DFT results

With r2SCAN, we obtain for Ti substituting for Cu at the (211) twin boundary in θ-CuAl2 (solute on the roomiest Cu site, 0.74 nm² of boundary per solute atom) (remark: not checked against measurements; the solute has traded sites with a host atom; the solute relaxes over 1 Å off that site) a segregation energy from substitutional solution in the CuAl2 bulk (negative when the solute is bound) of -1.16 eV.